| Formula | Space group | System | Functional | Result |
|---|---|---|---|---|
| K$_2$LiGaAs$_2$ | Cmce, no. 64 | substitutional Zn on the Ga site, 1 in 4 | LDA | theoretical widest gap near the Fermi level 0.729 eV; theoretical gap between filled and empty levels 0.000 eV |
| Mn$_2$Au$_3$Al | P4mm, no. 99 | - | HSE06 | density of states within about 0.2 eV of the Fermi level 0.215 states/eV per atom; spin polarisation near the Fermi level 9.49 %; largest spin moment on one atom 4.446 μB |
| Ce4N2Se3 | C2/c | - | PBEsol | volume 22 Å³ per atom |
| antifluorite Li$_2$S(110) surface | - | 4.0 Å film | WC | theoretical smallest direct gap 3.499 eV |